Computed values

* NiCu2Pt in P4/mmm: vdW-DF-C09 ΔHf 0.0 eV per atom
* Sc2TeSe in R3m: rev-vdW-DF2 (remark: doubtful: it includes the strain energy of another functional's geometry) ΔHf -1.4 eV per atom
* Al3PAsSb in C2221: PBEsol ΔHf -0.3 eV per atom
* La5YAl2C2 in I4/mmm: SCAN+rVV10 (remark: doubtful: it includes the strain energy of another functional's geometry) ΔHf -0.3 eV per atom